At the ωB97X-D3(BJ) level, gaseous SF5Cl⁻ (doublet, anion of: chloropentafluorosulfur) shows a largest F-S-F angle of 174 degrees.